Simulation summary

Q: What does r2SCAN give for Cd2OS (Cm)?
A: The atomic volume is 20.1 Å³ per atom.

Q: What does r2SCAN+rVV10 give for BiGa<sub>2</sub>Se<sub>4</sub> (No. 126)?
A: The atomic volume is 26.9 Å³ per atom.